With HSE06, we obtain for a Se dopant on a Te site (site 1 of 3) in MgCd5Te6 (P-4m2, #115) (substituted fraction x = 1/12) a substitution energy of -0.3 eV.
Calculations on a Se dopant on a Te site in CsRbHgTe (F-43m, #216) (substituted fraction x = 1/8) with HSE06 (remark: doubtful: it includes the strain energy of another functional's geometry) yield a substitution energy of 0.1 eV.